First-principles data

Formula	Space group	Theory	Result
Rh2LaP2	P4/nmm	DFT-r2SCAN	density 7.97 g/cm3; signed distance to the hull of all other phases (positive above) 2 meV/atom; cohesive energy of the solid 5.55 eV per atom; DOS(EF) 0.50 per eV per atom
TaMgLaSrO6	P21	DFT-HSE06	calculated energy gap 5.94 eV